Computed values

Within LAK + Boltzmann transport with a constant relaxation time, CsAuCl3 (space group Pm-3m) (r2SCAN structure) (remark: the same calculation in r2SCAN missed its lab check on Hall coefficients for a constant mean free path; without dispersion, so weakly bound layers or chains may lie too far apart) is found to have an ordinary R_H at 295 K (low-field limit, negative if electron-like) of 5.95 ×10⁻¹⁰ m³/C. AuCu3-type YPt3 (at the r2SCAN equilibrium geometry) was studied in PBEsol + Boltzmann transport with a constant mean free path (remark: the same calculation in r2SCAN missed its lab check), where its ordinary R_H at 295 K (low-field limit, negative if electron-like) equals 3.24 ×10⁻¹⁰ m³/C.